amorphous InGaZnO4, Ga atom (bonded to 4 O; 2.65 Å from the defect) at an O vacancy (charge +2; the missing O was bonded to 2 Ga and 1 Zn; nearest metals Zn at 1.9 Å, Ga at 2.1 Å, Ga at 2.7 Å, In at 3.6 Å and Ga at 3.8 Å) | r²SCAN (remark: not checked against measurements; a learned potential made the glass; includes a lasting rearrangement of the glass; without the cell's charged background, about 0.2 eV higher per unit of positive charge; with the core hole its sign may differ) | initial-state Ga 1s core-level binding energy shift relative to the Ga average in the defect-free film -0.39 eV | initial-state ΔBE(Ga 1s) vs. the same atom without the defect -0.31 eV